net reaction MoBr4(gas) + 2 Al(CH3)3(gas) → Mo(solid) + 2 Al(CH3)Br2(gas) + 2 C2H6(gas); optB88-vdW//rev-vdW-DF2 (remark: this method missed its lab check, putting depositions too far uphill); electronic reaction energy -4.56 eV; reaction free energy with each gas at 1 bar (200 °C) -4.57 eV; reaction free energy with each gas at 1 bar (300 °C) -4.61 eV; reaction free energy with each gas at 1 bar (400 °C) -4.63 eV